Calculated properties

At the rev-vdW-DF2 level, CH3F on Ru(0001) (remark: this method missed its lab check on binding energies) shows a harmonic Gibbs free energy of adsorption at 10 Pa and 200 °C of 0.74 eV, a harmonic Gibbs free energy of adsorption at 10 Pa and 300 °C of 0.94 eV and a harmonic Gibbs free energy of adsorption at 10 Pa and 400 °C of 1.14 eV.
According to optB88-vdW//rev-vdW-DF2, the Si-terminated MoSi2(10-11) slab (hexagonal bulk structure) with H2 adsorbed (remark: the same calculation in rev-vdW-DF2 missed its lab check on binding energies) has a harmonic Gibbs free energy of adsorption at 10 Pa and 200 °C of 0.60 eV, a harmonic Gibbs free energy of adsorption at 10 Pa and 300 °C of 0.73 eV and a harmonic Gibbs free energy of adsorption at 10 Pa and 400 °C of 0.86 eV.
According to r2SCAN+rVV10//rev-vdW-DF2, Al(N(CH3)2)3 adsorbed on Al/Rh-terminated RhAl(110) (remark: the same calculation in rev-vdW-DF2 missed its lab check on binding energies) has a harmonic Gibbs free energy of adsorption at 10 Pa and 200 °C of -1.41 eV, a harmonic Gibbs free energy of adsorption at 10 Pa and 300 °C of -1.11 eV and a harmonic Gibbs free energy of adsorption at 10 Pa and 400 °C of -0.81 eV.
According to optB88-vdW//rev-vdW-DF2, BHCl2 on Ir(111) (remark: the same calculation in rev-vdW-DF2 missed its lab check on binding energies; some starts fell apart, so it may be short-lived) has a harmonic Gibbs free energy of adsorption at 10 Pa and 200 °C of 0.06 eV, a harmonic Gibbs free energy of adsorption at 10 Pa and 300 °C of 0.32 eV and a harmonic Gibbs free energy of adsorption at 10 Pa and 400 °C of 0.58 eV.
According to RPBE//rev-vdW-DF2, HN(CH3)2 adspecies on the Si-terminated (011) surface of PtSi (cell axes b < a < c) (remark: the same calculation in rev-vdW-DF2 missed its lab check on binding energies) has a harmonic Gibbs free energy of adsorption at 10 Pa and 200 °C of 0.45 eV, a harmonic Gibbs free energy of adsorption at 10 Pa and 300 °C of 0.70 eV and a harmonic Gibbs free energy of adsorption at 10 Pa and 400 °C of 0.96 eV.
At the RPBE//rev-vdW-DF2 level, Zn(N(CH3)2)(C2H5) adsorbed on Mo(110) (remark: the same calculation in rev-vdW-DF2 missed its lab check on binding energies) shows a harmonic Gibbs free energy of adsorption at 10 Pa and 200 °C of -0.04 eV, a harmonic Gibbs free energy of adsorption at 10 Pa and 300 °C of 0.23 eV and a harmonic Gibbs free energy of adsorption at 10 Pa and 400 °C of 0.50 eV.
At the rev-vdW-DF2 level, Al(CH3CH(CH2)CH3)2(CH2CHCH2) adsorbed on Al/Ir-terminated IrAl(110) (remark: this method missed its lab check on binding energies; a pose with a barely broken bond is lower; some starts fell apart, so it may be short-lived) shows a harmonic Gibbs free energy of adsorption at 10 Pa and 200 °C of -1.32 eV, a harmonic Gibbs free energy of adsorption at 10 Pa and 300 °C of -0.98 eV and a harmonic Gibbs free energy of adsorption at 10 Pa and 400 °C of -0.64 eV.
According to optB88-vdW//rev-vdW-DF2, Ti(C6H6)2 adsorbed on the (110) facet of Al3Ti with Al as the terminating layer (remark: the same calculation in rev-vdW-DF2 missed its lab check on binding energies) has a harmonic Gibbs free energy of adsorption at 10 Pa and 200 °C of 0.43 eV, a harmonic Gibbs free energy of adsorption at 10 Pa and 300 °C of 0.68 eV and a harmonic Gibbs free energy of adsorption at 10 Pa and 400 °C of 0.94 eV.
At the RPBE//rev-vdW-DF2 level, Si/Ti-terminated Ti5Si3(0001) with adsorbed SiH3I (remark: the same calculation in rev-vdW-DF2 missed its lab check on binding energies; its magnetic state may differ from rev-vdW-DF2's; the program warned about an electronic state; an adsorbate has partly split) shows a harmonic Gibbs free energy of adsorption at 10 Pa and 200 °C of -0.60 eV, a harmonic Gibbs free energy of adsorption at 10 Pa and 300 °C of -0.34 eV and a harmonic Gibbs free energy of adsorption at 10 Pa and 400 °C of -0.08 eV.
At the rev-vdW-DF2 level, CO2 adsorption on Ni-terminated δ-Ni2Si(100), axes ordered b < a < c (remark: this method missed its lab check on binding energies) shows a harmonic Gibbs free energy of adsorption at 10 Pa and 200 °C of 0.71 eV, a harmonic Gibbs free energy of adsorption at 10 Pa and 300 °C of 0.95 eV and a harmonic Gibbs free energy of adsorption at 10 Pa and 400 °C of 1.18 eV.
At the r2SCAN+rVV10//rev-vdW-DF2 level, cyclo[CH2CHCHCH2CHCHCHCH](ads) on Cu(111) (remark: the same calculation in rev-vdW-DF2 missed its lab check on binding energies) shows a harmonic Gibbs free energy of adsorption at 10 Pa and 200 °C of -0.04 eV, a harmonic Gibbs free energy of adsorption at 10 Pa and 300 °C of 0.23 eV and a harmonic Gibbs free energy of adsorption at 10 Pa and 400 °C of 0.50 eV.
At the optB88-vdW//rev-vdW-DF2 level, SiCl2 adsorbed on Si-terminated Mo3Si(110) (remark: the same calculation in rev-vdW-DF2 missed its lab check on binding energies) shows a harmonic Gibbs free energy of adsorption at 10 Pa and 200 °C of -1.00 eV, a harmonic Gibbs free energy of adsorption at 10 Pa and 300 °C of -0.74 eV and a harmonic Gibbs free energy of adsorption at 10 Pa and 400 °C of -0.48 eV.